Simulation summary

| Crystal | System | Theory | Remark | Result |
|---|---|---|---|---|
| gaseous SiCl3(OSiH3) | name: trichloro(siloxy)silane | binary-encounter-Bethe (BEB) theory on Hartree-Fock orbitals with an ωB97M-V threshold | not checked against measurements | Maxwell-averaged electron ionisation rate coefficient ⟨σv⟩ at Te = 2 eV 1.9e-16 m³/s |
| gaseous HfCpBr3 | name: tribromo(cyclopentadienyl)hafnium | binary-encounter-Bethe (BEB) theory on G0W0 levels//ωB97X-D3(BJ) | not checked against measurements | Maxwell-averaged electron ionisation rate coefficient ⟨σv⟩ at Te = 2 eV 9.6e-16 m³/s; Maxwell-averaged electron ionisation rate coefficient ⟨σv⟩ at Te = 3 eV 7.7e-15 m³/s; Maxwell-averaged electron ionisation rate coefficient ⟨σv⟩ at Te = 5 eV 4.7e-14 m³/s; Maxwell-averaged electron ionisation rate coefficient ⟨σv⟩ at Te = 10 eV 2.2e-13 m³/s |
| gaseous Ru(dmae) | name: (2-dimethylaminoethoxo)ruthenium | binary-encounter-Bethe (BEB) theory on G0W0 levels//ωB97X-D3(BJ) | not checked against measurements; a ground state's spin is unsure | Maxwell-averaged electron ionisation rate coefficient ⟨σv⟩ at Te = 2 eV 3.9e-15 m³/s; Maxwell-averaged electron ionisation rate coefficient ⟨σv⟩ at Te = 3 eV 1.6e-14 m³/s; Maxwell-averaged electron ionisation rate coefficient ⟨σv⟩ at Te = 5 eV 6.2e-14 m³/s; Maxwell-averaged electron ionisation rate coefficient ⟨σv⟩ at Te = 10 eV 2.3e-13 m³/s |
| gaseous ScCl2I | name: dichloroiodoscandium | binary-encounter-Bethe (BEB) theory on G0W0 levels//ωB97X-D3(BJ) | not checked against measurements | Maxwell-averaged electron ionisation rate coefficient ⟨σv⟩ at Te = 2 eV 5e-16 m³/s; Maxwell-averaged electron ionisation rate coefficient ⟨σv⟩ at Te = 3 eV 4.2e-15 m³/s; Maxwell-averaged electron ionisation rate coefficient ⟨σv⟩ at Te = 5 eV 2.6e-14 m³/s; Maxwell-averaged electron ionisation rate coefficient ⟨σv⟩ at Te = 10 eV 1.3e-13 m³/s |
| gaseous InCl2(NH2) | name: amidodichloroindium | binary-encounter-Bethe (BEB) theory on G0W0 levels//ωB97X-D3(BJ) | not checked against measurements | Maxwell-averaged electron ionisation rate coefficient ⟨σv⟩ at Te = 2 eV 2.8e-16 m³/s; Maxwell-averaged electron ionisation rate coefficient ⟨σv⟩ at Te = 3 eV 2.6e-15 m³/s; Maxwell-averaged electron ionisation rate coefficient ⟨σv⟩ at Te = 5 eV 1.8e-14 m³/s; Maxwell-averaged electron ionisation rate coefficient ⟨σv⟩ at Te = 10 eV 9.4e-14 m³/s |
| gaseous SnF4(C2H4) | name: (ethylene)tetrafluorotin | binary-encounter-Bethe (BEB) theory on G0W0 levels//ωB97X-D3(BJ) | not checked against measurements | Maxwell-averaged electron ionisation rate coefficient ⟨σv⟩ at Te = 2 eV 5.9e-17 m³/s; Maxwell-averaged electron ionisation rate coefficient ⟨σv⟩ at Te = 3 eV 8.3e-16 m³/s; Maxwell-averaged electron ionisation rate coefficient ⟨σv⟩ at Te = 5 eV 8.4e-15 m³/s; Maxwell-averaged electron ionisation rate coefficient ⟨σv⟩ at Te = 10 eV 6.1e-14 m³/s |
| gaseous As(SiH3) | name: (silyl)arsenic | binary-encounter-Bethe (BEB) theory on G0W0 levels//ωB97X-D3(BJ) | not checked against measurements | Maxwell-averaged electron ionisation rate coefficient ⟨σv⟩ at Te = 2 eV 4.7e-16 m³/s; Maxwell-averaged electron ionisation rate coefficient ⟨σv⟩ at Te = 3 eV 3.3e-15 m³/s; Maxwell-averaged electron ionisation rate coefficient ⟨σv⟩ at Te = 5 eV 1.9e-14 m³/s; Maxwell-averaged electron ionisation rate coefficient ⟨σv⟩ at Te = 10 eV 8.2e-14 m³/s |
| gaseous WH5 | name: tungsten pentahydride | binary-encounter-Bethe (BEB) theory on G0W0 levels//ωB97X-D3(BJ) | not checked against measurements | Maxwell-averaged electron ionisation rate coefficient ⟨σv⟩ at Te = 2 eV 3.1e-16 m³/s; Maxwell-averaged electron ionisation rate coefficient ⟨σv⟩ at Te = 3 eV 2.4e-15 m³/s; Maxwell-averaged electron ionisation rate coefficient ⟨σv⟩ at Te = 5 eV 1.5e-14 m³/s; Maxwell-averaged electron ionisation rate coefficient ⟨σv⟩ at Te = 10 eV 7e-14 m³/s |
| gaseous BEt | name: ethylboron | binary-encounter-Bethe (BEB) theory on G0W0 levels//ωB97X-D3(BJ) | not checked against measurements | Maxwell-averaged electron ionisation rate coefficient ⟨σv⟩ at Te = 2 eV 3.5e-16 m³/s; Maxwell-averaged electron ionisation rate coefficient ⟨σv⟩ at Te = 3 eV 2.3e-15 m³/s; Maxwell-averaged electron ionisation rate coefficient ⟨σv⟩ at Te = 5 eV 1.3e-14 m³/s; Maxwell-averaged electron ionisation rate coefficient ⟨σv⟩ at Te = 10 eV 6.1e-14 m³/s |
| gaseous Rh(N2) | name: (dinitrogen)rhodium | binary-encounter-Bethe (BEB) theory on G0W0 levels//ωB97X-D3(BJ) | not checked against measurements | Maxwell-averaged electron ionisation rate coefficient ⟨σv⟩ at Te = 2 eV 1.2e-15 m³/s; Maxwell-averaged electron ionisation rate coefficient ⟨σv⟩ at Te = 3 eV 6e-15 m³/s; Maxwell-averaged electron ionisation rate coefficient ⟨σv⟩ at Te = 5 eV 2.6e-14 m³/s; Maxwell-averaged electron ionisation rate coefficient ⟨σv⟩ at Te = 10 eV 9.9e-14 m³/s |
| gaseous AlH3(thf) | name: trihydrido(tetrahydrofuran)aluminium | binary-encounter-Bethe (BEB) theory on G0W0 levels//ωB97X-D3(BJ) | not checked against measurements | Maxwell-averaged electron ionisation rate coefficient ⟨σv⟩ at Te = 2 eV 4.2e-16 m³/s; Maxwell-averaged electron ionisation rate coefficient ⟨σv⟩ at Te = 3 eV 3.4e-15 m³/s; Maxwell-averaged electron ionisation rate coefficient ⟨σv⟩ at Te = 5 eV 2.2e-14 m³/s; Maxwell-averaged electron ionisation rate coefficient ⟨σv⟩ at Te = 10 eV 1.2e-13 m³/s |
| gaseous Ru(allyl)Br | name: (allyl)bromoruthenium | binary-encounter-Bethe (BEB) theory on G0W0 levels//ωB97X-D3(BJ) | not checked against measurements | Maxwell-averaged electron ionisation rate coefficient ⟨σv⟩ at Te = 2 eV 9.7e-16 m³/s; Maxwell-averaged electron ionisation rate coefficient ⟨σv⟩ at Te = 3 eV 6.4e-15 m³/s; Maxwell-averaged electron ionisation rate coefficient ⟨σv⟩ at Te = 5 eV 3.5e-14 m³/s; Maxwell-averaged electron ionisation rate coefficient ⟨σv⟩ at Te = 10 eV 1.5e-13 m³/s |
| gaseous ScCl3(thf) | name: trichloro(tetrahydrofuran)scandium | binary-encounter-Bethe (BEB) theory on Hartree-Fock orbitals with an ωB97M-V threshold | not checked against measurements | Maxwell-averaged electron ionisation rate coefficient ⟨σv⟩ at Te = 2 eV 3.3e-16 m³/s; Maxwell-averaged electron ionisation rate coefficient ⟨σv⟩ at Te = 3 eV 3.4e-15 m³/s; Maxwell-averaged electron ionisation rate coefficient ⟨σv⟩ at Te = 5 eV 2.6e-14 m³/s; Maxwell-averaged electron ionisation rate coefficient ⟨σv⟩ at Te = 10 eV 1.5e-13 m³/s |
| gaseous SnMe3(NMe2) | name: (dimethylamido)trimethyltin | binary-encounter-Bethe (BEB) theory on G0W0 levels//ωB97X-D3(BJ) | not checked against measurements | Maxwell-averaged electron ionisation rate coefficient ⟨σv⟩ at Te = 2 eV 7.7e-16 m³/s; Maxwell-averaged electron ionisation rate coefficient ⟨σv⟩ at Te = 3 eV 5.5e-15 m³/s; Maxwell-averaged electron ionisation rate coefficient ⟨σv⟩ at Te = 5 eV 3.3e-14 m³/s; Maxwell-averaged electron ionisation rate coefficient ⟨σv⟩ at Te = 10 eV 1.7e-13 m³/s |
| gaseous GeCl2(NMe2)2 | name: dichlorobis(dimethylamino)germane | binary-encounter-Bethe (BEB) theory on G0W0 levels//ωB97X-D3(BJ) | not checked against measurements | Maxwell-averaged electron ionisation rate coefficient ⟨σv⟩ at Te = 2 eV 6.3e-16 m³/s; Maxwell-averaged electron ionisation rate coefficient ⟨σv⟩ at Te = 3 eV 5.2e-15 m³/s; Maxwell-averaged electron ionisation rate coefficient ⟨σv⟩ at Te = 5 eV 3.5e-14 m³/s; Maxwell-averaged electron ionisation rate coefficient ⟨σv⟩ at Te = 10 eV 1.8e-13 m³/s |
| gaseous IrMeF | name: fluoro(methyl)iridium | binary-encounter-Bethe (BEB) theory on G0W0 levels//ωB97X-D3(BJ) | not checked against measurements; a ground state's spin is unsure | Maxwell-averaged electron ionisation rate coefficient ⟨σv⟩ at Te = 2 eV 4.2e-16 m³/s; Maxwell-averaged electron ionisation rate coefficient ⟨σv⟩ at Te = 3 eV 3e-15 m³/s; Maxwell-averaged electron ionisation rate coefficient ⟨σv⟩ at Te = 5 eV 1.7e-14 m³/s; Maxwell-averaged electron ionisation rate coefficient ⟨σv⟩ at Te = 10 eV 8.1e-14 m³/s |
| gaseous V(NMe2) | name: (dimethylamido)vanadium | binary-encounter-Bethe (BEB) theory on G0W0 levels//ωB97X-D3(BJ) | not checked against measurements | Maxwell-averaged electron ionisation rate coefficient ⟨σv⟩ at Te = 2 eV 1.6e-15 m³/s; Maxwell-averaged electron ionisation rate coefficient ⟨σv⟩ at Te = 3 eV 7.4e-15 m³/s; Maxwell-averaged electron ionisation rate coefficient ⟨σv⟩ at Te = 5 eV 3.2e-14 m³/s; Maxwell-averaged electron ionisation rate coefficient ⟨σv⟩ at Te = 10 eV 1.2e-13 m³/s |
| gaseous Ga(OAc)2 | name: bis(acetato)gallium | binary-encounter-Bethe (BEB) theory on G0W0 levels//ωB97X-D3(BJ) | not checked against measurements | Maxwell-averaged electron ionisation rate coefficient ⟨σv⟩ at Te = 2 eV 3.5e-16 m³/s; Maxwell-averaged electron ionisation rate coefficient ⟨σv⟩ at Te = 3 eV 2.8e-15 m³/s; Maxwell-averaged electron ionisation rate coefficient ⟨σv⟩ at Te = 5 eV 1.9e-14 m³/s; Maxwell-averaged electron ionisation rate coefficient ⟨σv⟩ at Te = 10 eV 1.1e-13 m³/s |
| gaseous W(iPr)F5 | name: pentafluoro(isopropyl)tungsten | binary-encounter-Bethe (BEB) theory on G0W0 levels//ωB97X-D3(BJ) | not checked against measurements | Maxwell-averaged electron ionisation rate coefficient ⟨σv⟩ at Te = 2 eV 1.2e-16 m³/s; Maxwell-averaged electron ionisation rate coefficient ⟨σv⟩ at Te = 3 eV 1.5e-15 m³/s; Maxwell-averaged electron ionisation rate coefficient ⟨σv⟩ at Te = 5 eV 1.4e-14 m³/s; Maxwell-averaged electron ionisation rate coefficient ⟨σv⟩ at Te = 10 eV 9.2e-14 m³/s |
| gaseous GaMe2(dmp) | name: (3-dimethylaminopropyl)dimethylgallium | binary-encounter-Bethe (BEB) theory on G0W0 levels//ωB97X-D3(BJ) | not checked against measurements | Maxwell-averaged electron ionisation rate coefficient ⟨σv⟩ at Te = 2 eV 7.8e-16 m³/s; Maxwell-averaged electron ionisation rate coefficient ⟨σv⟩ at Te = 3 eV 5.9e-15 m³/s; Maxwell-averaged electron ionisation rate coefficient ⟨σv⟩ at Te = 5 eV 3.7e-14 m³/s; Maxwell-averaged electron ionisation rate coefficient ⟨σv⟩ at Te = 10 eV 1.9e-13 m³/s |
| gaseous InCl2(NMe2) | name: dichloro(dimethylamido)indium | binary-encounter-Bethe (BEB) theory on G0W0 levels//ωB97X-D3(BJ) | not checked against measurements | Maxwell-averaged electron ionisation rate coefficient ⟨σv⟩ at Te = 2 eV 4.7e-16 m³/s; Maxwell-averaged electron ionisation rate coefficient ⟨σv⟩ at Te = 3 eV 3.8e-15 m³/s; Maxwell-averaged electron ionisation rate coefficient ⟨σv⟩ at Te = 5 eV 2.5e-14 m³/s; Maxwell-averaged electron ionisation rate coefficient ⟨σv⟩ at Te = 10 eV 1.3e-13 m³/s |
| gaseous IrI(CO)3 | name: tricarbonyliodoiridium | binary-encounter-Bethe (BEB) theory on G0W0 levels//ωB97X-D3(BJ) | not checked against measurements | Maxwell-averaged electron ionisation rate coefficient ⟨σv⟩ at Te = 2 eV 1e-15 m³/s; Maxwell-averaged electron ionisation rate coefficient ⟨σv⟩ at Te = 3 eV 6.6e-15 m³/s; Maxwell-averaged electron ionisation rate coefficient ⟨σv⟩ at Te = 5 eV 3.5e-14 m³/s; Maxwell-averaged electron ionisation rate coefficient ⟨σv⟩ at Te = 10 eV 1.6e-13 m³/s |
| gaseous Ir(NO) | name: nitrosyliridium | binary-encounter-Bethe (BEB) theory on G0W0 levels//ωB97X-D3(BJ) | not checked against measurements | Maxwell-averaged electron ionisation rate coefficient ⟨σv⟩ at Te = 2 eV 9.8e-16 m³/s; Maxwell-averaged electron ionisation rate coefficient ⟨σv⟩ at Te = 3 eV 5.4e-15 m³/s; Maxwell-averaged electron ionisation rate coefficient ⟨σv⟩ at Te = 5 eV 2.5e-14 m³/s; Maxwell-averaged electron ionisation rate coefficient ⟨σv⟩ at Te = 10 eV 9.9e-14 m³/s |
| gaseous HfOCl2 | name: dichlorooxohafnium | binary-encounter-Bethe (BEB) theory on G0W0 levels//ωB97X-D3(BJ) | not checked against measurements | Maxwell-averaged electron ionisation rate coefficient ⟨σv⟩ at Te = 2 eV 2.2e-16 m³/s; Maxwell-averaged electron ionisation rate coefficient ⟨σv⟩ at Te = 3 eV 2.2e-15 m³/s; Maxwell-averaged electron ionisation rate coefficient ⟨σv⟩ at Te = 5 eV 1.6e-14 m³/s; Maxwell-averaged electron ionisation rate coefficient ⟨σv⟩ at Te = 10 eV 8.8e-14 m³/s |